DFT results

Experiment gives WTe2 (Pmn21) a density of 9.4 g/cm³. Calculations on 2H-WTe₂ with rev-vdW-DF2 yield a density of 9.54 g/cm³ and an E_hull (compound itself excluded from the hull) of 25 meV/atom.

Calculations on Sn₃S₄ in C2/m, #12 (scheme: MBD-FI, parts: layers) with HSE06+TS (on r²SCAN+rVV10's structures) yield a HSE06 exfoliation energy E_exf with TS dispersion correction of 27.7 meV/Å^2.

With r²SCAN, with independent particles, we obtain for Ru₂TaSc in Fm-3m, #225 (gap: HSE06, wavelength: 365, period: 100, width: 30, height: 200) a film RI at 365 nm of 3.74 and an extinction coefficient k of the film at 365 nm of 2.96.

Calculations on La3Pd4 in R-3 with r²SCAN yield a volume of 23.5 Å³/atom.